Q: What does r2SCAN+rVV10 give for amorphous 42.9Al2O3–57.1SrO (mol%) (remark: a learned potential made the glass; this method failed its lab check; its conductivities tend to be low)?
A: The AF thermal conductivity at 100 K is 0.417 W/(m K), the AF thermal conductivity at 150 K is 0.571 W/(m K), the AF thermal conductivity at 200 K is 0.677 W/(m K), the AF thermal conductivity at 250 K is 0.751 W/(m K), the AF thermal conductivity at 400 K is 0.871 W/(m K) and the AF thermal conductivity at 500 K is 0.910 W/(m K).

Q: What does r2SCAN+rVV10 give for amorphous 50.5La2O3–29.7Al2O3–19.8ZrO2 (mol%) (remark: a learned potential made the glass; this method failed its lab check; its conductivities tend to be low)?
A: The AF thermal conductivity at 600 K is 0.877 W/(m K).